Computed values

formula	space group	theory	remark	result
NiCoFeO<sub>2</sub>(BO<sub>3</sub>)	Pbam, No. 55	r2SCAN+U	the magnetic order is undecided	maximum magnetic moment on an individual atom 3.97 Bohr magnetons; saturation magnetisation μ_0M_s 0.41 T; energy gain of the FM state over the most stable alternative spin configuration -41 meV per magnetic atom
Y<sub>2</sub>NbS<sub>5</sub>	Pnma, No. 62	r2SCAN+rVV10	-	net magnetic moment μ 0.12 μB/atom